Calculated properties

α-cristobalite SiO2(101) with 4.9 single silanols per nm², band of the Hf-O stretch of OH bonded to Hf (mixed with the Zr-O stretch of O bonded to Hf and Zr; one mode per cell) at the reacting site after the step Hf-O-H* + ZrCl4 → Hf-O-ZrCl3* + HCl (earlier: HfCl4 binds at O-H and loses Cl as HCl, then H2O replaces the grafted group's Cl with OH, releasing HCl (three times)), 1.6 nm² cell | rev-vdW-DF2 (remark: the product may have lower forms) | d<sub>avg</sub> of the bonds involved in the stretching mode: 1.970 Å
H-passivated Si(100)-2×1 surface made up of H–Si–Si–H dimers, band of the Ru-C stretch of CH bonded to two C and Ru (mixed with the motion of the slab's own bonds; Ru-Si stretch of Si bonded to Ru and four Si; the lower in wavenumber of 2 such; one mode per cell) at the reacting site after the step Si-H* + RuCp2 → Si-Ru(C5H5)* + CpH, 1.2 nm² cell | DFT (PBEsol) (remark: the product may have lower forms) | d<sub>avg</sub> of the bonds involved in the stretching mode: 2.208 Å